First-principles data

formula  system  theory  remark  result
amorphous ternary oxide containing indium and zinc in a mole ratio of 1 to 3  Zn atom (bonded to 5 O at 2.06 to 2.14 Å), defect-free quenched configuration #4  r²SCAN  such values missed their lab check; a learned potential made the glass  ⁶⁷Zn quadrupole coupling constant (C_Q) 14.3 MHz; EFG asymmetry parameter η 0.19
glassy InGaZnO4  Zn atom (bonded to 4 O; 3.94 Å from the defect) at interstitial H (charge -1; as H on metal; nearest metals In at 1.8 Å, Zn at 2.0 Å, In at 2.2 Å, In at 2.7 Å and Zn at 2.8 Å)  HSE06 on r2SCAN geometries  such values missed their lab check; a learned potential made the glass; usually not the lowest form at this charge  ⁶⁷Zn quadrupole coupling constant (C_Q) -30.3 MHz
amorphous In-Ga-Zn-O (In:Ga:Zn = 2:1:3)  Zn atom (bonded to 4 O; 3.65 Å from the defect) at an O vacancy holding one H (charge +1; as H on metal; the missing O was bonded to 2 In, 1 Ga and 1 Zn; nearest metals In at 2.1 Å, In at 2.3 Å, Ga at 2.3 Å, Zn at 3.0 Å and Zn at 3.4 Å)  r²SCAN  such values missed their lab check; a learned potential made the glass  ⁶⁷Zn quadrupole coupling constant (C_Q) -32.5 MHz; EFG asymmetry parameter η 0.56
amorphous In-Ga-Zn-O (In:Ga:Zn = 1:1:2)  Zn atom (bonded to 4 O; 3.87 Å from the defect) at an O vacancy holding one H (charge -1; as H on metal; the missing O was bonded to 1 In, 1 Ga and 2 Zn; nearest metals Zn at 2.0 Å, Ga at 2.0 Å, In at 2.1 Å, Zn at 2.3 Å and Zn at 3.4 Å)  LAK on r2SCAN geometries  such values missed their lab check; a learned potential made the glass; it may ionize in a larger cell; metals trap two of the electrons, and in HSE06 such forms are almost never as stable as charge +1  ⁶⁷Zn quadrupole coupling constant (C_Q) 18.0 MHz